| Crystal | Case | Functional | Remark | Passivation reaction energy (negative if exothermic) exchanging atoms with α-rhombohedral B and Si (Fermi level at mid-gap of Si0.75Ge0.25) [eV] |
|---|---|---|---|---|
| a Si dangling bond (backed by two Ge and one Si) with B in place of the Si near the interface of HfO2/SiO2 on Si0.75Ge0.25(001) strained to Si | 0.6 Å into the Si0.75Ge0.25 from interface 4, the lower (001) face of Si0.75Ge0.25 against SiO2 | HSE06 | one site in one model; not checked against measurements | 0.63 |